First-principles data

Q: What does RPBE + defect scattering theory give for Cl on Al's site in Al3Lu (space group Pm-3m) (remark: not checked against measurements)?
A: The dilute-limit defect resistivity per at.% is 21.0 μΩ cm per at.%.

Q: What does r2SCAN-D4//ωB97X-D3(BJ) give for the gas-phase dissociative electron attachment e⁻ + GaH2(SMe) → GaH2⁻ + SMe (remark: not checked against measurements)?
A: The reaction threshold energy from thermochemistry at 0 K is 2.36 eV.